First-principles data

| compound | space group | theory | remark | result |
|---|---|---|---|---|
| La2Pd6Si (011) surface | Immm | RPBE | on (011), next to La and Pd | dissociation barrier of adsorbed CO2 (RPBE) 1.43 eV; RPBE energy barrier for dissociative chemisorption of CO2(g) 0.93 eV; DFT-RPBE transition state energy for dissociative chemisorption of CO2 0.93 eV |
| CaBe2Ge2-type PrNi2As2 (112) surface | - | RPBE | on (112), nearest to Ni | dissociation barrier of adsorbed CO2 (RPBE) 1.31 eV; RPBE energy barrier for dissociative chemisorption of CO2(g) 0.73 eV; dissociative chemisorption energy of CO2 with fragments on neighbouring sites at the RPBE level 0.18 eV; DFT-RPBE transition state energy for dissociative chemisorption of CO2 0.73 eV |